Simulation summary

| formula | space group | system | functional | remark | formation energy per atom [eV atom⁻¹] |
|---|---|---|---|---|---|
| Ca4 Mg1 Te5 | R-3m | - | PET-MAD-S 1.6 (machine-learned potential) | - | -1.75 |
| As2 Mg1 | Pna2_1 | - | r2SCAN meta-GGA | - | -0.40 |
| Cd4ZnS3Se2 | Cm | - | r2SCAN meta-GGA | - | -0.81 |
| Ga1 Rh1 Zn2 | P6_3/mmc | - | GAM | doubtful: it includes the strain energy of another functional's geometry | -0.24 |
| ordered V2Al0.5Ga2.5 | P1 | - | PET-MAD-S 1.6 (machine-learned potential) | - | -0.20 |
| Pt1 Y3 Zn2 | P-3m1 | - | r2SCAN+SOC | - | -0.71 |
| Cr1 Fe1 Mo2 Ta2 | C2/m | - | r2SCAN meta-GGA | doubtful | 0.05 |
| Al5 Ir1 Ni2 Rh2 | P4/mmm | - | PET-OMat-S (machine-learned potential) | - | -0.87 |
| Zn3CdTa2N6 | C2 | - | PET-OMAD-S (machine-learned potential) | - | -0.43 |
| V4 W3 | I4/mmm | - | PET-OMAD-S (machine-learned potential) | - | -0.06 |
| Y4Cd4AlGa3 | Imm2 | - | BEEF-vdW | doubtful: it includes the strain energy of another functional's geometry | -0.41 |
| As1 F5 Ge1 | P1 | - | vdW-DF3-opt2 | - | -2.17 |
| NbWS3Se | P21/m | sheet, 1 layer | r2SCAN+D3(BJ) | - | -0.96 |
| Al1 Co3 Y2 | R-3m | - | HSE06 hybrid DFT | doubtful: it includes the strain energy of another functional's geometry | 0.03 |
| MoCo3Al2 | P4/mmm | - | HSE06 hybrid DFT | doubtful: it includes the strain energy of another functional's geometry | -0.14 |
| MgPb4Se5 | C2/m | - | HSE06 hybrid DFT | - | -0.74 |
| Al1 Ca1 Pt1 | Pbcm | - | MACE-MPA-0 (machine-learned potential) | - | -0.95 |
| TaVW4 | P4/mmm | - | MACE-MPA-0 (machine-learned potential) | - | -0.10 |
| Ir2 Pt1 | I4/mmm | - | PET-MAD-S 1.6 (machine-learned potential) | - | 0.05 |
| Cu1 P1 Y1 | I4_1md | - | DFT-LDA | doubtful: it includes the strain energy of another functional's geometry | -1.11 |
| ordered Al0.125In0.375Ga0.5P0.75Sb0.25 | Pm | - | r2SCAN meta-GGA | - | -0.36 |
| Mo4 Re1 S9 Te1 | Cm | - | r2SCAN+D3(BJ) | - | -0.85 |
| As2 Au1 Cs3 K2 | R-3m | - | N12 | doubtful: it includes the strain energy of another functional's geometry | -0.25 |
| ordered CdSe0.2Te0.8 | Imm2 | - | PBEsol+D3 | doubtful: it includes the strain energy of another functional's geometry | -0.29 |